DFT results

scalar-relativistic PBE0 predicts that an isolated pair of neutral Cu and Ir atoms (lowest electronic state found, relative to the separate atoms) (remark: not checked against measurements) has an interaction energy (0.8 Å apart) of 434.3 eV and an interaction energy (0.9 Å apart) of 257.1 eV.

scalar-relativistic PBE0 gives a pair of neutral Ti and Mo atoms in vacuum (lowest-energy electronic solution found, vs. two non-interacting atoms) (remark: not checked against measurements) an interaction energy (0.6 Å apart) of 894.4 eV, an interaction energy (0.7 Å apart) of 523.2 eV, an interaction energy (0.8 Å apart) of 299.0 eV, an interaction energy (0.9 Å apart) of 172.8 eV, an interaction energy (1 Å apart) of 101.4 eV and an interaction energy (1.1 Å apart) of 59.67 eV.

scalar-relativistic CCSD(T) gives an isolated pair of neutral Se and Pd atoms (lowest electronic state found, relative to the separate atoms) (remark: not checked against measurements) an interaction energy (0.45 Å apart) of 3240.0 eV, an interaction energy (0.5 Å apart) of 2300.9 eV, an interaction energy (0.6 Å apart) of 1247.0 eV, an interaction energy (0.7 Å apart) of 735.8 eV, an interaction energy (0.8 Å apart) of 453.7 eV and an interaction energy (0.9 Å apart) of 283.5 eV.

scalar-relativistic ωB97M-V predicts that a pair of neutral Ne and Lu atoms in vacuum (lowest-energy electronic solution found, vs. two non-interacting atoms) (remark: not checked against measurements) has an interaction energy (0.25 Å apart) of 6807.8 eV, an interaction energy (0.3 Å apart) of 4397.1 eV, an interaction energy (0.35 Å apart) of 2915.1 eV, an interaction energy (0.4 Å apart) of 2001.5 eV, an interaction energy (0.45 Å apart) of 1421.1 eV and an interaction energy (0.5 Å apart) of 1033.4 eV.

scalar-relativistic CCSD(T) gives an isolated pair of neutral Mn and Cs atoms (lowest electronic state found, relative to the separate atoms) (remark: not checked against measurements) an interaction energy (0.4 Å apart) of 4051.4 eV, an interaction energy (0.45 Å apart) of 2908.0 eV, an interaction energy (0.5 Å apart) of 2086.3 eV, an interaction energy (0.6 Å apart) of 1126.9 eV, an interaction energy (0.7 Å apart) of 662.5 eV and an interaction energy (0.8 Å apart) of 415.4 eV.

scalar-relativistic r2SCAN predicts that a pair of neutral Mn and Ga atoms in vacuum (lowest-energy electronic solution found, vs. two non-interacting atoms) (remark: not checked against measurements) has an interaction energy (0.6 Å apart) of 662.9 eV, an interaction energy (0.7 Å apart) of 389.3 eV, an interaction energy (0.8 Å apart) of 240.6 eV, an interaction energy (0.9 Å apart) of 150.2 eV, an interaction energy (1 Å apart) of 94.18 eV and an interaction energy (1.1 Å apart) of 60.00 eV.

scalar-relativistic r2SCAN gives an isolated pair of neutral Fe and Lu atoms (lowest electronic state found, relative to the separate atoms) (remark: not checked against measurements) an interaction energy (0.3 Å apart) of 10128.6 eV, an interaction energy (0.35 Å apart) of 6715.4 eV, an interaction energy (0.4 Å apart) of 4531.1 eV, an interaction energy (0.45 Å apart) of 3133.3 eV, an interaction energy (0.5 Å apart) of 2226.6 eV and an interaction energy (0.6 Å apart) of 1190.8 eV.

scalar-relativistic MP2 gives an isolated pair of neutral S and Ag atoms (lowest electronic state found, relative to the separate atoms) (remark: not checked against measurements) an interaction energy (2 Å apart) of -1.697 eV and an interaction energy (2.2 Å apart) of -2.173 eV.

scalar-relativistic r2SCAN predicts that a pair of neutral N and Tl atoms in vacuum (lowest-energy electronic solution found, vs. two non-interacting atoms) (remark: not checked against measurements) has an interaction energy (0.2 Å apart) of 8916.8 eV, an interaction energy (0.25 Å apart) of 5541.7 eV, an interaction energy (0.3 Å apart) of 3609.1 eV, an interaction energy (0.35 Å apart) of 2431.6 eV, an interaction energy (0.4 Å apart) of 1701.3 eV and an interaction energy (0.45 Å apart) of 1227.3 eV.

scalar-relativistic r2SCAN predicts that a pair of neutral Ni and Ag atoms in vacuum (lowest-energy electronic solution found, vs. two non-interacting atoms) (remark: not checked against measurements) has an interaction energy (2.2 Å apart) of -1.616 eV.

scalar-relativistic Hartree-Fock gives a pair of neutral Sn and Cs atoms in vacuum (lowest-energy electronic solution found, vs. two non-interacting atoms) (remark: not checked against measurements) an interaction energy (1.4 Å apart) of 72.60 eV, an interaction energy (1.5 Å apart) of 52.15 eV, an interaction energy (1.6 Å apart) of 37.69 eV, an interaction energy (1.8 Å apart) of 19.91 eV, an interaction energy (2 Å apart) of 10.70 eV and an interaction energy (2.2 Å apart) of 5.877 eV.

scalar-relativistic Hartree-Fock gives a pair of neutral As and Ru atoms in vacuum (lowest-energy electronic solution found, vs. two non-interacting atoms) (remark: not checked against measurements) an interaction energy (0.7 Å apart) of 671.7 eV, an interaction energy (0.8 Å apart) of 412.9 eV, an interaction energy (0.9 Å apart) of 261.7 eV, an interaction energy (1 Å apart) of 167.7 eV, an interaction energy (1.1 Å apart) of 108.1 eV and an interaction energy (1.2 Å apart) of 68.77 eV.

scalar-relativistic r2SCAN predicts that a pair of neutral Mn and Ag atoms in vacuum (lowest-energy electronic solution found, vs. two non-interacting atoms) (remark: not checked against measurements) has an interaction energy (2 Å apart) of 0.209 eV, an interaction energy (2.2 Å apart) of -0.923 eV and an interaction energy (2.4 Å apart) of -1.311 eV.

scalar-relativistic ωB97M-V predicts that a pair of neutral O and Se atoms in vacuum (lowest-energy electronic solution found, vs. two non-interacting atoms) (remark: not checked against measurements) has an interaction energy (0.45 Å apart) of 764.2 eV, an interaction energy (0.5 Å apart) of 561.0 eV, an interaction energy (0.6 Å apart) of 321.8 eV, an interaction energy (0.7 Å apart) of 194.3 eV, an interaction energy (0.8 Å apart) of 114.8 eV and an interaction energy (0.9 Å apart) of 64.81 eV.

scalar-relativistic LDA gives a pair of neutral Xe and Os atoms in vacuum (lowest-energy electronic solution found, vs. two non-interacting atoms) (remark: not checked against measurements; lacks spin-orbit coupling, which matters here) an interaction energy (2 Å apart) of 3.291 eV, an interaction energy (2.2 Å apart) of 0.748 eV, an interaction energy (2.4 Å apart) of 0.041 eV, an interaction energy (2.6 Å apart) of -0.064 eV, an interaction energy (2.8 Å apart) of -0.199 eV and an interaction energy (3 Å apart) of -0.218 eV.

scalar-relativistic CCSD(T) predicts that an isolated pair of neutral He and Cu atoms (lowest electronic state found, relative to the separate atoms) (remark: not checked against measurements) has an interaction energy (0.05 Å apart) of 11415.8 eV, an interaction energy (0.07 Å apart) of 7174.2 eV, an interaction energy (0.1 Å apart) of 4215.9 eV, an interaction energy (0.125 Å apart) of 2954.6 eV, an interaction energy (0.15 Å apart) of 2168.6 eV and an interaction energy (0.2 Å apart) of 1258.6 eV.

scalar-relativistic MP2 gives a pair of neutral Te and Re atoms in vacuum (lowest-energy electronic solution found, vs. two non-interacting atoms) (remark: not checked against measurements; lacks spin-orbit coupling, which matters here) an interaction energy (1.1 Å apart) of 197.7 eV, an interaction energy (1.2 Å apart) of 128.7 eV, an interaction energy (1.3 Å apart) of 84.14 eV, an interaction energy (1.4 Å apart) of 54.77 eV, an interaction energy (1.5 Å apart) of 35.15 eV and an interaction energy (1.6 Å apart) of 21.47 eV.

scalar-relativistic PBE0 predicts that a pair of neutral Sb and Lu atoms in vacuum (lowest-energy electronic solution found, vs. two non-interacting atoms) (remark: not checked against measurements) has an interaction energy (0.4 Å apart) of 8013.9 eV, an interaction energy (0.45 Å apart) of 5506.9 eV, an interaction energy (0.5 Å apart) of 3895.2 eV, an interaction energy (0.6 Å apart) of 2105.7 eV, an interaction energy (0.7 Å apart) of 1203.6 eV and an interaction energy (0.8 Å apart) of 707.7 eV.

scalar-relativistic MP2 predicts that a pair of neutral Fe and Cd atoms in vacuum (lowest-energy electronic solution found, vs. two non-interacting atoms) (remark: not checked against measurements; less sure, as one determinant describes the pair poorly) has an interaction energy (0.5 Å apart) of 1984.0 eV, an interaction energy (1.3 Å apart) of 39.65 eV and an interaction energy (2.6 Å apart) of -0.035 eV.

scalar-relativistic PBE0 gives a pair of neutral Co and W atoms in vacuum (lowest-energy electronic solution found, vs. two non-interacting atoms) (remark: not checked against measurements; lacks spin-orbit coupling, which matters here) an interaction energy (1 Å apart) of 129.0 eV, an interaction energy (1.1 Å apart) of 75.40 eV, an interaction energy (1.2 Å apart) of 43.48 eV, an interaction energy (1.3 Å apart) of 24.49 eV, an interaction energy (1.4 Å apart) of 13.37 eV and an interaction energy (1.5 Å apart) of 6.970 eV.

scalar-relativistic MP2 predicts that a pair of neutral Fe and Sb atoms in vacuum (lowest-energy electronic solution found, vs. two non-interacting atoms) (remark: not checked against measurements) has an interaction energy (0.7 Å apart) of 634.7 eV, an interaction energy (0.8 Å apart) of 392.3 eV, an interaction energy (0.9 Å apart) of 252.1 eV, an interaction energy (1 Å apart) of 162.1 eV, an interaction energy (1.1 Å apart) of 103.6 eV and an interaction energy (1.3 Å apart) of 39.96 eV.

scalar-relativistic MP2 predicts that a pair of neutral Sc and Se atoms in vacuum (lowest-energy electronic solution found, vs. two non-interacting atoms) (remark: not checked against measurements) has an interaction energy (0.6 Å apart) of 703.6 eV, an interaction energy (0.7 Å apart) of 430.5 eV, an interaction energy (0.8 Å apart) of 276.5 eV, an interaction energy (0.9 Å apart) of 179.7 eV, an interaction energy (1 Å apart) of 116.3 eV and an interaction energy (1.1 Å apart) of 75.08 eV.

scalar-relativistic r2SCAN predicts that an isolated pair of neutral Be and S atoms (lowest electronic state found, relative to the separate atoms) (remark: not checked against measurements) has an interaction energy (0.07 Å apart) of 8350.1 eV, an interaction energy (0.1 Å apart) of 4970.8 eV, an interaction energy (0.125 Å apart) of 3500.4 eV, an interaction energy (0.15 Å apart) of 2593.8 eV, an interaction energy (0.2 Å apart) of 1584.7 eV and an interaction energy (0.25 Å apart) of 1055.2 eV.

scalar-relativistic PBE0 predicts that a pair of neutral Ca and Ru atoms in vacuum (lowest-energy electronic solution found, vs. two non-interacting atoms) (remark: not checked against measurements) has an interaction energy (1.2 Å apart) of 40.41 eV, an interaction energy (1.3 Å apart) of 24.07 eV, an interaction energy (1.4 Å apart) of 13.71 eV, an interaction energy (1.5 Å apart) of 7.311 eV, an interaction energy (1.6 Å apart) of 3.558 eV and an interaction energy (1.8 Å apart) of 0.346 eV.